First-principles data

compound, symmetry, system, theory, ΔEQ(Au) [mm/s], electric field gradient (EFG) Vzz at gold nuclei [×10²¹ V/m²], η of the EFG at Au
hexagonal UAuSi, P-6m2, Mössbauer signal from 197Au nuclei, r²SCAN, 2.67, 25.1, 0.10